Relaxed structures from a DFT study of these cases:
- an O vacancy with added N near the interface of monoclinic HfO2(001) on amorphous SiO2
- an O vacancy near the interface of monoclinic HfO2(001) on amorphous SiO2

They can include metastable forms and reference structures, such as a clean host or a free molecule. Learned potentials proposed many of the starting structures, and made any amorphous part.

A periodic cell (Hf50NO177Si39, charge +3), relaxed in r2SCAN:
267
Lattice="11.4649 0 0 0.1224 11.5557 0 0 0 26.6217" pbc="T T T"
O 0.54 4.066 0.021
O 10.477 1.835 0.072
O 2.894 8.625 0.07
O 7.937 8.841 0.102
O 3.432 11.298 0.08
O 1.207 6.711 0.204
O 6.095 4.141 0.273
O 2.77 2.271 0.487
O 9.648 5.266 0.542
O 0.591 9.284 0.483
O 7.441 0.243 0.602
Hf 5.671 11.385 0.62
O 5.494 6.978 0.715
Hf 3.58 6.757 0.857
Hf 9.994 9.001 0.936
Hf 0.768 2.218 1.179
Hf 7.717 4.493 1.186
Hf 4.681 3.17 1.337
Hf 9.115 0.781 1.359
Hf 2.391 10.073 1.522
Hf 0.128 5.565 1.55
Hf 6.819 7.995 1.649
O 3.574 4.899 1.734
O 1.169 0.29 1.76
O 8.271 2.687 1.782
O 5.814 9.714 1.867
O 10.63 7.344 1.993
O 5.448 1.442 2.349
O 7.736 6.154 2.443
O 10.112 10.684 2.386
O 0.894 3.753 2.519
O 3.265 8.322 2.559
O 10.794 1.738 2.714
O 8.603 8.662 2.702
O 6.268 4.026 2.794
O 3.819 10.942 2.785
O 1.614 6.245 2.869
O 3.509 2.833 3.206
O 10.313 5.102 3.227
O 8.121 0.55 3.264
O 1.22 9.71 3.263
O 5.873 7.566 3.482
Hf 7.113 2.281 3.624
Hf 0.308 11.532 3.607
Hf 2.604 4.602 3.663
Hf 9.478 6.949 3.664
Hf 4.804 9.323 3.717
Hf 3.95 1.036 3.985
Hf 10.84 3.339 4.106
Hf 6.293 5.675 4.127
Hf 1.749 7.914 4.106
Hf 8.642 10.292 4.053
O 1.909 0.768 4.395
O 6.627 10.021 4.441
O 8.83 3.023 4.489
O 4.293 5.389 4.472
O 11.2 7.544 4.569
O 5.839 1.288 5.022
O 10.518 10.522 5.039
O 1.28 3.616 5.087
O 8.19 5.909 5.104
O 3.624 8.217 5.17
O 11.115 1.447 5.32
O 8.907 8.369 5.348
O 6.562 3.757 5.359
O 4.338 10.689 5.356
O 2.041 6.058 5.464
O 3.567 2.022 5.885
O 1.34 8.96 5.936
O 8.251 11.284 5.921
O 10.476 4.37 5.958
O 5.934 6.563 6.06
Hf 1.568 1.711 6.228
Hf 8.454 4.042 6.283
Hf 10.816 8.623 6.291
Hf 6.253 10.945 6.256
Hf 3.915 6.341 6.36
Hf 9.868 0.415 6.662
Hf 5.297 2.71 6.656
Hf 7.678 7.339 6.738
Hf 3.084 9.626 6.726
Hf 0.749 5.033 6.75
O 2.099 11.418 7.045
O 8.943 2.237 7.136
O 4.301 4.484 7.116
O 6.668 9.1 7.097
O 11.309 6.844 7.236
O 10.843 10.283 7.644
O 6.187 1.031 7.661
O 1.616 3.33 7.699
O 8.551 5.64 7.765
O 3.968 7.933 7.8
O 0.055 1.284 7.936
O 6.97 3.617 7.964
O 9.322 8.2 7.982
O 4.75 10.505 7.951
O 2.418 5.885 8.144
O 8.798 0.104 8.522
O 4.236 2.378 8.515
O 1.976 9.269 8.568
O 11.125 4.683 8.657
O 6.64 7.023 8.705
Hf 1.044 11.095 8.833
Hf 7.862 1.868 8.867
Hf 3.28 4.128 8.903
Hf 5.634 8.79 8.913
Hf 10.233 6.511 8.983
Hf 4.668 0.567 9.268
Hf 0.085 2.836 9.323
Hf 7.091 5.176 9.348
Hf 9.337 9.847 9.289
Hf 2.435 7.538 9.466
O 2.674 0.21 9.663
O 7.344 9.574 9.703
O 5.026 4.877 9.807
O 9.572 2.464 9.899
O 0.479 7.101 9.974
O 11.226 10.085 10.21
O 6.531 0.833 10.281
O 1.972 3.098 10.271
O 8.938 5.435 10.418
O 0.413 0.952 10.516
O 7.267 3.312 10.525
O 4.396 7.676 10.47
O 9.593 7.99 10.602
O 5.074 10.159 10.562
O 2.734 5.539 10.891
O 4.257 1.624 11.09
O 8.929 10.932 11.14
O 2.113 8.689 11.258
O 11.216 3.736 11.364
Hf 2.283 1.073 11.51
Hf 4.753 5.883 11.532
O 6.709 6.049 11.471
Hf 9.15 3.648 11.616
Hf 11.501 8.425 11.636
Hf 7.027 10.453 11.584
Hf 10.558 0.055 11.834
Hf 6.065 2.213 11.773
Hf 1.539 4.316 11.925
Hf 8.442 7.064 12.033
Hf 3.898 9.334 11.991
O 7.422 8.671 12.327
O 3.022 10.997 12.307
O 4.769 3.936 12.599
O 10.977 9.938 12.737
O 9.572 1.693 12.813
O 7.143 0.704 12.862
O 2.456 2.753 12.896
O 7.543 3.12 13.034
O 1.226 7.128 12.984
O 10.306 7.285 12.985
O 0.712 0.663 13.098
O 9.422 5.002 13.081
O 3.907 7.211 13.13
O 5.464 10.413 13.137
N 0.667 5.81 13.333
O 4.756 1.529 13.624
Si 3.914 2.951 13.612
Si 8.172 1.744 13.66
O 1.969 5.293 13.943
Si 2.575 6.884 13.961
Si 10.073 6.052 14.138
Si 5.182 11.533 14.287
O 1.586 9.877 14.369
Si 0.859 11.373 14.48
O 8.612 6.811 14.6
O 3.731 3.479 15.078
O 3.936 10.974 15.099
O 10.824 11.147 15.088
O 8.144 1.74 15.271
O 6.166 0.227 15.406
O 2.392 7.595 15.366
O 1.61 0.582 15.634
O 10.622 5.45 15.552
Si 1.6 8.977 15.739
O 9.002 9.222 15.655
Si 8.476 7.713 15.968
O 11.514 8.775 16.102
Si 10.37 9.955 16.106
Si 6.847 1.42 16.26
Si 2.944 11.292 16.333
O 5.905 2.753 16.366
Si 4.539 3.641 16.484
O 6.964 7.739 16.469
O 4.712 5.244 16.593
O 2.388 9.845 16.851
O 9.36 7.016 17.136
Si 10.525 5.888 17.153
O 3.574 0.547 17.479
O 0.491 6.521 17.524
O 3.537 3.145 17.633
O 4.728 7.753 17.628
O 10.253 10.595 17.552
O 7.187 0.854 17.723
Si 6.246 8.326 17.806
O 6.523 9.907 17.798
Si 4.38 6.182 17.892
O 10.231 4.756 18.296
O 2.863 6.033 18.344
Si 3.165 1.799 18.445
Si 7.083 11.12 18.726
O 1.598 1.663 18.763
Si 1.408 6.446 18.86
O 5.352 5.585 19.029
O 6.798 7.747 19.223
Si 10.112 10.73 19.155
O 8.511 10.811 19.436
O 10.789 0.49 19.611
O 1.446 7.876 19.573
O 4.085 1.783 19.746
Si 10.884 4.478 19.803
O 5.919 11.326 19.818
O 0.788 5.342 19.854
O 10.817 9.467 19.882
Si 0.502 1.53 19.965
Si 6.322 6.413 20.018
O 11.231 2.943 20.072
O 7.575 5.49 20.366
Si 0.801 9.026 20.482
O 1.873 10.25 20.481
Si 4.909 0.782 20.712
O 9.939 4.898 21.043
O 1.301 1.091 21.322
O 5.474 6.735 21.37
O 6.022 1.65 21.488
O 3.771 0.031 21.617
Si 8.453 5.017 21.636
Si 2.285 11.297 21.663
O 5.297 4.12 21.904
O 0.606 8.534 22.016
O 7.84 3.596 22.192
Si 6.343 2.965 22.357
Si 5.065 5.623 22.475
O 8.373 6.177 22.787
O 3.567 5.742 23.011
O 1.787 10.617 23.074
Si 0.796 9.339 23.404
O 6.009 5.773 23.786
O 6.069 2.453 23.883
Si 7.381 6.553 24.025
O 10.824 9.807 23.962
O 10.107 0.688 24.306
O 1.686 4.725 24.323
O 7.087 8.113 24.278
O 11.261 2.962 24.376
Si 3.222 5.148 24.484
O 8.296 10.359 24.468
O 3.524 1.385 24.557
O 1.355 8.36 24.57
O 10.663 5.457 24.748
Si 9.815 10.745 24.778
Si 4.8 2.397 24.857
O 4.105 3.845 24.899
Si 0.327 4.346 25.028
Si 11.082 1.597 25.168
Si 7.275 9.385 25.269
O 8.087 5.974 25.387
O 3.488 6.209 25.627
O 1.11 1.046 25.663
O 5.942 10.18 25.683
Si 9.658 6.169 25.782
Si 2.748 1.062 25.944
O 10.12 7.681 26.002
Si 1.394 8.19 26.165
O 5.2 1.798 26.34
O 9.969 10.757 26.407

A periodic cell (Hf50NO177Si39, charge +3), relaxed in r2SCAN:
267
Lattice="11.4649 0 0 0.1224 11.5557 0 0 0 26.6217" pbc="T T T"
O 0.528 4.069 0.011
O 10.46 1.834 0.057
O 2.878 8.627 0.052
O 7.919 8.85 0.09
O 3.417 11.297 0.077
O 1.209 6.699 0.214
O 6.054 4.148 0.264
O 2.746 2.273 0.473
O 9.629 5.259 0.545
O 0.574 9.272 0.481
O 7.432 0.249 0.585
Hf 5.66 11.394 0.594
O 5.491 6.985 0.684
Hf 3.576 6.758 0.814
Hf 9.968 9.009 0.924
Hf 0.745 2.226 1.173
Hf 7.679 4.508 1.173
Hf 4.646 3.176 1.331
Hf 9.094 0.802 1.353
Hf 0.102 5.569 1.55
Hf 2.368 10.077 1.514
Hf 6.792 8.012 1.641
O 3.543 4.917 1.722
O 1.143 0.299 1.751
O 8.242 2.704 1.769
O 5.777 9.728 1.845
O 10.596 7.347 1.977
O 5.418 1.453 2.34
O 7.707 6.168 2.433
O 10.084 10.699 2.37
O 0.862 3.76 2.515
O 3.233 8.33 2.544
O 10.764 1.751 2.708
O 8.574 8.68 2.686
O 6.238 4.041 2.786
O 3.78 10.954 2.788
O 1.569 6.253 2.878
O 3.475 2.849 3.193
O 10.288 5.12 3.236
O 8.093 0.57 3.253
O 1.197 9.73 3.261
O 5.838 7.581 3.463
Hf 7.079 2.297 3.619
Hf 0.282 11.548 3.601
Hf 2.57 4.62 3.655
Hf 9.447 6.968 3.653
Hf 4.77 9.341 3.708
Hf 3.916 1.054 3.981
Hf 8.609 10.311 4.042
Hf 10.8 3.353 4.106
Hf 6.263 5.693 4.12
Hf 1.716 7.929 4.097
O 1.872 0.803 4.388
O 6.591 10.046 4.429
O 8.791 3.044 4.486
O 4.261 5.4 4.467
O 11.162 7.593 4.542
O 5.803 1.317 5.018
O 10.482 10.547 5.029
O 1.245 3.643 5.088
O 8.159 5.931 5.098
O 3.59 8.247 5.156
O 11.079 1.471 5.321
O 8.863 8.395 5.325
O 4.306 10.721 5.347
O 6.525 3.786 5.361
O 2.003 6.08 5.453
O 3.528 2.06 5.881
O 1.305 8.967 5.945
O 8.217 11.312 5.909
O 10.44 4.363 5.969
O 5.897 6.596 6.039
Hf 1.528 1.756 6.225
Hf 6.217 10.977 6.248
Hf 8.415 4.07 6.287
Hf 3.879 6.361 6.343
Hf 10.772 8.655 6.273
Hf 9.825 0.451 6.661
Hf 5.252 2.749 6.661
Hf 0.71 5.06 6.747
Hf 7.638 7.367 6.726
Hf 3.047 9.667 6.711
O 2.05 11.459 7.02
O 8.889 2.265 7.139
O 4.279 4.527 7.138
O 6.634 9.134 7.088
O 11.204 6.835 7.168
O 10.808 10.321 7.637
O 6.144 1.068 7.66
O 1.579 3.363 7.722
O 8.5 5.669 7.768
O 3.935 7.962 7.776
O 9.279 8.245 7.948
O 4.712 10.541 7.94
O 11.477 1.341 7.952
O 6.92 3.651 7.976
O 2.38 5.915 8.099
O 8.748 0.137 8.515
O 4.199 2.427 8.526
O 1.994 9.354 8.566
O 11.094 4.728 8.69
O 6.59 7.049 8.689
Hf 1.019 11.156 8.815
Hf 7.808 1.898 8.873
Hf 3.227 4.168 8.924
Hf 5.597 8.826 8.908
Hf 10.175 6.549 8.955
Hf 4.63 0.602 9.268
Hf 9.296 9.877 9.272
Hf 0.052 2.884 9.364
Hf 7.001 5.207 9.36
Hf 2.442 7.567 9.395
O 2.621 0.299 9.642
O 7.318 9.58 9.703
O 0.451 7.27 9.759
O 9.524 2.52 9.912
O 4.955 4.929 9.865
O 11.2 10.147 10.195
O 6.494 0.858 10.281
O 1.907 3.187 10.334
O 8.842 5.448 10.438
O 4.375 7.713 10.445
O 7.205 3.341 10.537
O 9.519 8.023 10.547
O 5.061 10.19 10.544
O 0.355 1 10.552
O 2.64 5.628 10.831
O 4.209 1.658 11.075
O 8.903 10.973 11.122
O 2.082 8.671 11.22
Hf 2.233 1.134 11.516
O 11.134 3.823 11.459
O 6.626 6.156 11.51
Hf 0.093 8.503 11.481
Hf 9.084 3.649 11.612
Hf 4.637 5.936 11.599
Hf 7.017 10.44 11.585
Hf 6.008 2.22 11.786
Hf 10.53 0.029 11.873
Hf 1.482 4.449 12.011
Hf 8.434 7.024 11.999
Hf 3.86 9.368 11.978
O 10.652 6.726 12.157
O 2.957 11.024 12.263
O 7.521 8.69 12.372
O 4.771 3.939 12.615
O 10.874 9.846 12.721
O 9.55 1.686 12.815
O 7.114 0.688 12.865
O 2.405 2.791 12.891
O 7.517 3.099 13.033
O 0.688 0.619 13.128
O 3.76 7.466 13.053
O 5.438 10.429 13.103
O 9.174 5.045 13.21
N 11.465 6.137 13.153
O 0.906 7.276 13.39
O 4.736 1.558 13.581
Si 3.859 2.998 13.622
O 2.512 5.299 13.611
Si 8.147 1.723 13.653
Si 2.503 6.862 13.927
Si 5.056 0.015 14.241
Si 10.065 5.754 14.343
O 1.608 9.839 14.39
Si 0.895 11.339 14.509
O 9.153 7.1 14.592
O 3.928 11.031 15.051
O 10.86 11.11 15.109
O 3.682 3.309 15.152
O 8.142 1.731 15.264
O 6.16 0.221 15.377
O 2.451 7.53 15.392
O 1.612 0.544 15.687
O 10.553 5.061 15.702
Si 1.699 8.93 15.761
O 9.117 9.309 16.017
Si 8.742 7.75 16.09
Si 6.85 1.39 16.252
O 0.167 8.8 16.254
Si 10.539 10.027 16.275
Si 2.993 11.282 16.337
O 5.913 2.716 16.405
Si 4.52 3.564 16.515
O 7.192 7.629 16.455
O 4.686 5.17 16.565
O 2.533 9.802 16.838
O 9.55 6.887 17.191
Si 10.62 5.673 17.268
O 3.616 0.534 17.49
O 0.633 6.257 17.492
O 4.885 7.668 17.542
O 7.221 0.794 17.693
O 3.562 3.118 17.725
O 10.558 10.796 17.663
Si 6.395 8.232 17.762
O 6.636 9.819 17.773
Si 4.475 6.124 17.869
Si 3.205 1.746 18.503
O 10.308 4.638 18.475
O 2.997 6.065 18.462
Si 7.157 11.057 18.692
O 1.643 1.595 18.854
O 5.499 5.501 18.949
Si 1.493 6.404 18.875
O 6.915 7.662 19.196
Si 10.215 10.804 19.244
O 8.599 10.799 19.389
O 1.401 7.888 19.463
O 10.814 0.549 19.85
O 4.143 1.69 19.79
O 6.004 11.253 19.8
O 10.864 9.503 19.946
Si 11.005 4.457 19.982
O 0.869 5.381 19.954
Si 6.418 6.329 19.986
Si 0.615 1.511 20.122
O 11.444 2.963 20.307
O 7.671 5.425 20.387
Si 0.852 9.004 20.477
O 1.958 10.198 20.5
Si 5.006 0.694 20.725
O 10.02 4.874 21.187
O 5.512 6.649 21.303
O 1.461 1.03 21.427
O 6.114 1.584 21.489
O 4.024 11.467 21.648
Si 8.502 4.984 21.701
Si 2.411 11.204 21.709
O 5.331 4.056 21.881
O 0.672 8.471 22
O 7.874 3.565 22.246
Si 6.38 2.912 22.362
Si 5.081 5.564 22.431
O 8.376 6.167 22.819
O 3.576 5.695 22.954
O 1.891 10.51 23.101
Si 0.832 9.281 23.395
O 6 5.745 23.757
O 6.057 2.413 23.881
O 10.865 9.812 23.913
Si 7.356 6.538 24.037
O 10.102 0.679 24.284
O 1.666 4.746 24.303
O 7.051 8.096 24.283
O 11.261 2.957 24.366
Si 3.213 5.142 24.443
O 8.32 10.312 24.428
O 3.505 1.369 24.548
O 1.324 8.289 24.573
O 10.633 5.443 24.746
Si 9.835 10.723 24.744
Si 4.778 2.384 24.843
O 4.084 3.831 24.861
Si 0.315 4.346 25.018
Si 11.069 1.59 25.155
Si 7.272 9.383 25.249
O 8.055 5.962 25.407
O 3.491 6.207 25.582
O 5.949 10.203 25.649
O 1.092 1.031 25.651
Si 9.634 6.161 25.783
Si 2.726 1.056 25.937
O 10.097 7.674 25.992
Si 1.376 8.175 26.17
O 5.175 1.802 26.333
O 9.972 10.742 26.373

A periodic cell (Hf50NO177Si39, charge +3), relaxed in r2SCAN:
267
Lattice="11.4649 0 0 0.1224 11.5557 0 0 0 26.6217" pbc="T T T"
O 0.54 4.051 0.013
O 2.892 8.607 0.044
O 10.473 1.82 0.07
O 7.946 8.84 0.119
O 3.432 11.287 0.07
O 1.208 6.689 0.202
O 6.088 4.132 0.275
O 2.764 2.261 0.477
O 9.643 5.245 0.546
O 0.588 9.262 0.455
O 7.437 0.248 0.582
Hf 5.669 11.383 0.624
O 5.508 6.989 0.68
Hf 3.597 6.746 0.828
Hf 10.001 8.983 0.943
Hf 0.763 2.201 1.176
Hf 7.712 4.476 1.189
Hf 4.671 3.159 1.334
Hf 9.108 0.764 1.356
Hf 0.121 5.545 1.547
Hf 2.384 10.056 1.496
O 3.579 4.898 1.732
Hf 6.825 7.978 1.655
O 1.166 0.278 1.753
O 8.27 2.672 1.79
O 5.837 9.713 1.88
O 10.631 7.328 2.006
O 5.436 1.428 2.342
O 7.728 6.136 2.446
O 10.096 10.666 2.381
O 0.882 3.735 2.515
O 3.258 8.308 2.533
O 10.789 1.714 2.723
O 8.602 8.633 2.739
O 6.262 4.008 2.797
O 3.808 10.923 2.771
O 1.599 6.215 2.868
O 3.487 2.815 3.19
O 10.299 5.077 3.227
O 1.185 9.68 3.2
O 8.095 0.521 3.252
O 5.841 7.536 3.456
Hf 7.108 2.265 3.627
Hf 0.302 11.507 3.602
Hf 2.592 4.585 3.662
Hf 9.483 6.924 3.687
Hf 4.801 9.309 3.701
Hf 3.935 1.021 3.975
Hf 10.832 3.319 4.112
Hf 6.293 5.663 4.128
Hf 1.732 7.904 4.067
Hf 8.635 10.281 4.064
O 1.897 0.733 4.402
O 8.822 2.994 4.505
O 4.289 5.357 4.483
O 6.627 9.957 4.476
O 11.196 7.495 4.597
O 5.823 1.276 5.014
O 10.5 10.521 5.036
O 1.267 3.606 5.084
O 8.179 5.898 5.111
O 3.605 8.2 5.144
O 11.107 1.437 5.343
O 4.339 10.684 5.333
O 6.554 3.746 5.363
O 8.932 8.354 5.426
O 2.031 6.049 5.465
O 1.312 9.021 5.808
O 3.546 2.02 5.865
O 8.23 11.3 5.909
O 10.461 4.366 5.963
O 5.927 6.593 6.042
Hf 1.555 1.687 6.242
Hf 8.444 4.023 6.295
Hf 3.911 6.317 6.343
Hf 10.845 8.598 6.324
Hf 6.243 10.929 6.26
Hf 5.273 2.697 6.648
Hf 9.856 0.391 6.673
Hf 3.056 9.618 6.666
Hf 0.734 5.021 6.755
Hf 7.672 7.325 6.776
O 4.301 4.479 7.127
O 2.101 11.408 7.062
O 8.943 2.221 7.166
O 6.71 9.128 7.179
O 11.316 6.845 7.3
O 6.152 1.018 7.657
O 1.573 3.307 7.695
O 10.787 10.259 7.653
O 8.525 5.629 7.771
O 3.958 7.935 7.79
O 4.713 10.484 7.948
O 0.041 1.212 7.971
O 6.946 3.591 7.956
O 2.412 5.862 8.118
O 9.302 8.144 8.138
O 1.812 9.156 8.308
O 8.719 0.056 8.525
O 4.192 2.358 8.496
O 11.105 4.665 8.675
O 6.554 6.994 8.684
Hf 7.808 1.845 8.87
Hf 3.277 4.115 8.92
Hf 5.609 8.794 8.936
Hf 1.049 11.005 8.858
Hf 10.245 6.485 9.078
Hf 4.624 0.551 9.272
Hf 0.038 2.793 9.313
Hf 7.039 5.162 9.328
Hf 9.273 9.851 9.342
Hf 2.446 7.556 9.352
O 2.624 0.237 9.669
O 5.009 4.82 9.824
O 7.326 9.431 9.841
O 9.516 2.442 9.904
O 0.549 7.061 10.052
O 11.136 10.068 10.224
O 6.482 0.812 10.281
O 1.901 3.103 10.27
O 8.877 5.385 10.389
O 7.222 3.294 10.52
O 4.261 7.672 10.533
O 0.346 0.919 10.554
O 5.025 10.159 10.559
O 2.054 9.213 10.716
O 2.729 5.507 10.864
O 9.722 7.838 10.884
O 4.206 1.645 11.072
O 8.87 10.927 11.191
O 11.142 3.724 11.345
O 6.677 6.146 11.431
Hf 2.208 1.162 11.502
Hf 9.097 3.64 11.572
Hf 4.706 5.866 11.592
Hf 0.289 8.516 11.612
Hf 6.956 10.412 11.655
Hf 6.013 2.206 11.772
Hf 10.514 0.012 11.896
Hf 1.452 4.392 11.887
Hf 3.652 9.425 11.939
Hf 8.341 7.037 12.116
O 2.948 11.123 12.375
O 7.45 8.702 12.505
O 4.797 3.886 12.577
O 9.536 1.677 12.819
O 2.109 8.009 12.755
O 10.949 9.854 12.765
O 7.085 0.723 12.871
O 2.409 2.87 12.88
O 7.554 3.148 13.02
O 9.311 5.235 12.991
O 0.648 0.733 13.141
O 5.361 10.427 13.122
N 0.325 5.674 13.261
O 4.1 6.605 13.411
O 11.234 7.015 13.367
O 4.682 1.542 13.626
Si 3.878 2.987 13.605
Si 8.136 1.751 13.653
O 1.688 5.577 13.823
Si 2.627 7.006 13.908
Si 10.148 5.918 14.223
Si 5.111 11.544 14.279
O 1.54 10.024 14.45
O 8.919 7.067 14.491
Si 0.843 11.508 14.558
O 3.671 3.519 15.068
O 3.888 11.011 15.133
O 10.794 11.259 15.126
O 8.096 1.76 15.263
O 6.132 0.219 15.373
O 2.375 7.67 15.351
O 10.493 5.242 15.641
O 1.606 0.699 15.712
Si 1.591 9.043 15.751
O 9.008 9.367 15.784
Si 8.591 7.817 15.96
Si 6.795 1.412 16.237
O 11.505 8.859 16.154
Si 10.405 10.077 16.181
O 5.838 2.732 16.343
O 7.06 7.726 16.405
Si 2.921 11.34 16.379
Si 4.488 3.642 16.475
O 4.707 5.231 16.601
O 2.365 9.896 16.893
O 9.43 7.034 17.099
Si 10.513 5.831 17.203
O 3.583 0.566 17.525
O 0.516 6.427 17.472
O 3.492 3.158 17.638
O 4.803 7.735 17.579
O 10.346 10.743 17.618
O 7.155 0.85 17.695
Si 6.321 8.291 17.759
O 6.579 9.875 17.787
Si 4.405 6.184 17.886
O 10.202 4.776 18.399
O 2.891 6.099 18.371
Si 3.158 1.818 18.48
Si 7.078 11.12 18.705
O 1.596 1.658 18.821
Si 1.411 6.476 18.833
O 5.37 5.574 19.024
O 6.866 7.694 19.174
Si 10.115 10.815 19.215
O 8.506 10.861 19.435
O 1.375 7.938 19.478
O 10.76 0.568 19.74
O 4.094 1.817 19.772
O 5.899 11.325 19.783
Si 10.914 4.521 19.887
O 0.798 5.415 19.879
O 10.793 9.533 19.929
Si 0.525 1.563 20.048
Si 6.358 6.389 20.003
O 11.311 3.004 20.166
O 7.605 5.463 20.374
Si 0.788 9.056 20.466
O 1.872 10.27 20.481
Si 4.921 0.784 20.705
O 9.969 4.926 21.128
O 1.335 1.101 21.387
O 5.508 6.721 21.355
O 6.053 1.634 21.479
O 3.794 0.02 21.615
Si 8.462 5.015 21.67
Si 2.309 11.289 21.682
O 5.319 4.108 21.893
O 0.626 8.521 21.991
O 7.856 3.587 22.215
Si 6.358 2.949 22.355
Si 5.074 5.611 22.458
O 8.355 6.181 22.808
O 3.568 5.722 22.979
O 1.816 10.582 23.082
Si 0.808 9.311 23.392
O 5.992 5.765 23.789
O 6.065 2.434 23.876
Si 7.361 6.543 24.047
O 10.839 9.792 23.951
O 10.107 0.669 24.303
O 1.676 4.723 24.306
O 7.07 8.1 24.307
O 11.261 2.946 24.371
O 3.519 1.37 24.547
Si 3.217 5.136 24.456
O 8.306 10.331 24.468
O 1.348 8.314 24.55
O 10.648 5.435 24.747
Si 4.793 2.384 24.846
Si 9.826 10.722 24.774
O 4.096 3.831 24.874
Si 0.323 4.332 25.021
Si 11.079 1.581 25.166
Si 7.279 9.377 25.284
O 8.072 5.954 25.402
O 3.488 6.194 25.602
O 1.106 1.029 25.658
O 5.946 10.173 25.693
Si 9.647 6.148 25.785
Si 2.744 1.051 25.936
O 10.111 7.657 26.008
Si 1.392 8.161 26.148
O 5.19 1.792 26.333
O 9.974 10.737 26.404
